Simulation summary

Compound, Symmetry, Functional, Result
Ta2Nb5Au, #139, r2SCAN, Fermi-level DOS projected onto Ta 5d orbitals (per eV per Ta atom) 0.72; Fermi-level DOS projected onto Nb 4d orbitals (per eV per Nb atom) 0.78; Fermi-level DOS projected onto Au 5d orbitals (per eV per Au atom) 0.18
SrRuZn3, C2/m, r2SCAN, Fermi-level DOS projected onto Sr 4d orbitals (per eV per Sr atom) 0.23; Fermi-level DOS projected onto Ru 4d orbitals (per eV per Ru atom) 0.35; Fermi-level DOS projected onto Zn 3d orbitals (per eV per Zn atom) 0.006
Y4Rh3Pd, #123, r2SCAN, Fermi-level DOS projected onto Y 4d orbitals (per eV per Y atom) 0.41; Fermi-level DOS projected onto Rh 4d orbitals (per eV per Rh atom) 0.51; Fermi-level DOS projected onto Pd 4d orbitals (per eV per Pd atom) 0.16
Ba2NiCu3Si2, #156, r2SCAN, Fermi-level DOS projected onto Ba 5d orbitals (per eV per Ba atom) 0.56; Fermi-level DOS projected onto Ni 3d orbitals (per eV per Ni atom) 0.65; Fermi-level DOS projected onto Cu 3d orbitals (per eV per Cu atom) 0.077; Fermi-level DOS projected onto Si 3p orbitals (per eV per Si atom) 0.32